Computed values

Task: estimate the rev-vdW-DF2 result for SiH2I adsorbed on Si-terminated IrSi(011) (axes b < a < c) precovered with 4.4 PF3 per nm² (supercell area of 1.57 nm²) (remark: an adsorbed state may be short-lived).
Answer: minimum Si-Si bond length between adsorbate and surface 2.41 Å, closest H(ads)–Si(surf) contact 1.81 Å, largest Si-H bond length inside the adsorbate 1.61 Å and internal Si-I bond length of the adsorbate 2.49 Å

Q: What does rev-vdW-DF2 give for a SiH2Cl adsorbate on Si-terminated Mo3Si(110) bearing 17.7 F atoms nm⁻² (supercell area of 1.35 nm²) (remark: the surface itself rearranges)?
A: The minimum Si-Si bond length between adsorbate and surface is 2.40 Å, the internal Si-H bond length of the adsorbate is 1.49 Å and the internal Si-Cl bond length of the adsorbate is 2.06 Å.